DFT results

## CuAu-ordered CuInS2 (space group P-4m2), +3% biaxial strain in the (110) plane
GGA-PBEsol results
energy relative to the unstrained cell: 7.869 meV/atom
mean in-plane stress, positive in tension: 2.014 GPa

## monoclinic CsKAg₂O₄ (space group C2, monoclinic), -3% biaxial (001) strain at constant perpendicular cell length
SCAN+rVV10 results
energy relative to the unstrained cell: 8.516 meV/atom
mean in-plane stress, positive in tension: -2.040 GPa

## cubic Cu₂O (space group Pn3̄m, cubic), under +1.5% shear between [110] and [001]
SOGGA results
energy relative to the unstrained cell: 0.033 meV/atom
shear stress: 0.035 GPa

## monoclinic YCuSnSe₂S (space group Cc, monoclinic), +1.2% (100) biaxial strain
GGA-PBEsol results
energy relative to the unstrained cell: 1.921 meV/atom
mean in-plane stress, positive in tension: 1.123 GPa

## trigonal Mg₅ZnO₆ (space group P3̄m1, trigonal), +1.5% (0001) biaxial strain
rigid-ion Morse (force field) results
energy relative to the unstrained cell: 4.496 meV/atom
mean in-plane stress, positive in tension: 4.958 GPa

## tetragonal Cs₂RbTlCl₄ (space group I4/mmm, tetragonal), under uniaxial strain of -2% in the [001] direction
r2SCAN+D3(BJ)-ATM results
energy relative to the unstrained cell: 2.099 meV/atom
uniaxial stress, positive in tension: -0.920 GPa

## monoclinic Mg₂Hg₄Se₅S (space group Cm, monoclinic), +1.5% (100) biaxial strain
BEEF-vdW results
energy relative to the unstrained cell: 2.392 meV/atom
mean in-plane stress, positive in tension: 0.873 GPa

## InAl4Sb5 (space group I-4m2), -2.4% biaxial strain in the (001) plane, other dimensions held
GGA-PBEsol results
energy relative to the unstrained cell: 13.31 meV/atom
mean in-plane stress, positive in tension: -3.102 GPa

## tetragonal MgCdZn₂S₄ (space group P4̄2m, tetragonal), +1% (001) biaxial strain
PBEsol+D3(BJ) results
energy relative to the unstrained cell: 0.757 meV/atom
mean in-plane stress, positive in tension: 0.649 GPa

## FeSeS (space group Pmn21), +0.75% shear strain between [010] and [001]
SOGGA results
energy relative to the unstrained cell: 0.373 meV/atom
shear stress: 1.126 GPa

## rocksalt CaO, under +1.8% shear between [110] and [001]
DFT-LDA results
energy relative to the unstrained cell: 1.087 meV/atom
shear stress: 1.471 GPa

## rhombohedral In₅NP₂As₂ (space group R3m, rhombohedral), -0.8% (0001) biaxial strain
MACE-MPA-0 (machine-learned potential) results
energy relative to the unstrained cell: 1.284 meV/atom
mean in-plane stress, positive in tension: -1.015 GPa